We ran transition-state theory on HSE06-D3(BJ)//r2SCAN+rVV10 on the reaction SiH2Cl* → SiH2* + Cl* (decomposition of an adsorbed fragment; the group's Cl moves to a surface Si atom that is three or more bonds from its site, and its Si atom bonds to a surface Si atom that is bonded to its site) at two neighbouring rebonded atoms at a step's foot (Si-SiH2Cl and Si-Cl) on rebonded SB step model of otherwise clean Si(001)-(2 × 1) (cell cross-section 4.73 nm² parallel to the surface) (remark: r2SCAN+rVV10 missed its lab check on barriers; a bare dimer is flat rather than buckled in some state; its electronic state is in doubt; the steps were kept buckled, though a level form with spins is lower in some methods) and found that its common logarithm of the reaction rate constant over the barrier (s⁻¹) at T = 400 °C is 4.9, its common logarithm of the reaction rate constant over the barrier (s⁻¹) at T = 600 °C is 6.8, its common logarithm of the reaction rate constant over the barrier (s⁻¹) at T = 800 °C is 8.0 and its common logarithm of the reaction rate constant over the barrier (s⁻¹) at T = 1000 °C is 8.8.